Calculated properties

When orthorhombic Ni4Hf3Ge2Si2 [Immm] is calculated with r2SCAN, the bulk elastic modulus is 180 GPa.

We ran r2SCAN+rVV10 on monoclinic ZrTeSe [P21/m] and found that its bulk elastic modulus is 28 GPa.